Computed values

According to r2SCAN meta-GGA, Fe8 Hf3 Mo1 (Cm) has an electronic density of states near the Fermi level (within about 0.4 eV) of 0.607 states/eV per atom, a spin polarization near the Fermi level of 21.96 % and a highest spin magnetic moment among all atomic sites of 2.582 μ_B.
At the r²SCAN+rVV10 level, Bi substituting for Ge in GeS2 (P42/nmc) (1 in 8) (remark: doubtful: it includes the strain energy of another functional's geometry) shows an energy of substitution of 1.7 eV.
At the r2SCAN meta-GGA level, a neutral Sr antisite on the Si site (Sr_Si) in strontium metasilicate (SrSiO3) (Pm-3m) (supercell size: 40 atoms) shows a highest spin magnetic moment among all atomic sites of 0.110 μ_B.
According to TM, a (110)-oriented surface of Cd1 Pb4 S5 (I4) (film thickness 6.5 Å) has a calculated Eg of 1.9 eV.
According to r2SCAN meta-GGA, a neutral In vacancy (V_In) (next to 2 Sb and 4 Se) in In4 Sb1 Se3 (I4/mmm) (supercell size: 32 atoms) has an average outward displacement of the defect's nearest neighbors of 0.062 Å and a largest atomic shift in the host crystal of 0.123 Å.
According to r2SCAN meta-GGA, La2 Ni2 O5 (C2/c) has a highest spin magnetic moment among all atomic sites of 1.591 μ_B.
According to r2SCAN meta-GGA, a neutral Te interstitial in KCuTe (P63/mmc) (24-atom cell) has a largest atomic shift in the host crystal of 1.331 Å.
According to r²SCAN+rVV10, Ni replacing Cu (Ni_Cu) (next to 1 Co, 1 Cu and 6 Sn) in Au2 Co1 Cu3 Sn6 (P3m1) (1 out of 9) (remark: doubtful: it includes the strain energy of another functional's geometry) has an energy of substitution of -0.4 eV.
At the HISS level, Ga5 Zr3 (Cmcm) shows a calculated Eg of 0.0 eV.
According to r2SCAN meta-GGA, Al3GaNPAs2 (Cm) has a transverse acoustic velocity vT in polycrystalline form of 3.875 km/s and a Debye temperature from elastic constants of 484.8 K.
At the PET-OMat-S (machine-learned potential) level, Bi1 S1 Sb1 Se1 Te1 (Pm) (remark: doubtful: it includes the strain energy of another functional's geometry) shows a ΔEf of -0.2 eV atom⁻¹.
According to DFT (PBEsol), a neutral Rh-on-Pd antisite in RhPdO2 (R-3m) (28-atom cell) has an electronic density of states near the Fermi level (within about 0.4 eV) of 0.422 states/eV per atom.
According to r2SCAN meta-GGA, a sheet of ZrTi2SnSe8 (C2/m) (1 layer) has a WF of 5.8 eV.
According to r²SCAN+rVV10, Ga13 Mg3 (Amm2) (remark: doubtful) has an electronic density of states near the Fermi level (within about 0.4 eV) of 0.382 states/eV per atom.
According to vdW-DF, C replacing N (C_N) (site 3 of 8) in ordered Ga0.25Al0.75BN2 (Cm) (1 out of 16) (remark: doubtful: it includes the strain energy of another functional's geometry) has an energy of substitution of 4.5 eV.
According to DFT (PBEsol), a (101)-oriented film of Ge1 Zr2 (~10 Å thick, outermost Ge replaced by Fe) has a WF of 3.7 eV.
According to vdW-DF3-opt1, a neutral N vacancy in Sr2PtAuN (P4/mmm) (30-atom cell, from the pure elements) (remark: doubtful: it includes the strain energy of another functional's geometry) has a formation enthalpy of 2.0 eV.
At the r²SCAN+SOC level, Pb replacing Sn (Pb_Sn) (8-fold site) in Ga2 In5 Sn4 (C2/m) (1 out of 12) (remark: doubtful: it includes the strain energy of another functional's geometry) shows an energy of substitution of -0.1 eV.
According to HSE06 hybrid DFT, ordered Hf0.5Zr0.5As0.5P0.5 (P63mc) has an electronic density of states near the Fermi level (within about 0.4 eV) of 0.213 states/eV per atom.
According to HSE06 hybrid DFT, a (110)-oriented surface of Al1 Co1 Rh1 Zn1 (F-43m) (film thickness 8.2 Å) (remark: doubtful) has a spin polarization near the Fermi level of -2.94 %.
At the SOGGA level, a (100)-oriented surface of Al4 Np1 (Imma) (film thickness 6.6 Å) (remark: not the ground state; doubtful: it includes the strain energy of another functional's geometry) shows an E_surf of 1.7 J m-2.
According to DFT-LDA, Au1 Cu2 Zn1 (Pmmm) (remark: doubtful: it includes the strain energy of another functional's geometry) has a ΔEf of -0.1 eV atom⁻¹.
According to DFT (PBEsol), SrMgPdAg (R3m) (remark: without LO-TO splitting) has a maximum zone-center phonon frequency (no LO-TO splitting) of 275 cm^-1.
According to rMS-RPBEl, Si substituting for Pt in L12 MnPt3 (Pm-3m) (1 in 24) has a spin polarization near the Fermi level of 32.05 %, a total magnetic moment per cell of 34.21 μ_B and a highest spin magnetic moment among all atomic sites of 3.947 μ_B.